First-principles data

Within r2SCAN+rVV10, an I atom (in HI2OTi; bonded to Ti; accepting an H bond from O; one of 2 alike) of the adsorbed product of the step O-TiI3* + H2O → O-TiI2(OH)* + HI (earlier: TiI4 binds at O-H and loses I as HI) on hydroxylated anatase TiO2(001), with 4.7 terminal OH per nm² (coverage 0.78 per nm²) (remark: the real surface's full reconstruction is left out; the product may have lower forms) is found to have an I–Ti bond length of 2.67 angstrom, a hydrogen-bond distance to the H of the donor O–H group of 2.59 angstrom and a height along the surface normal, measured from the adsorbate-free slab's topmost heavy atom of 2.8 angstrom.